DFT results

Q: What does HSE06 give for BaMnO2 [I-42d]?
A: The calculated direct gap Eg^dir is 3.52 eV.

Q: What does r2SCAN give for hexagonal LaRhAs [#194]?
A: The shear modulus of elasticity is 26 GPa and the modulus of elasticity is 72 GPa.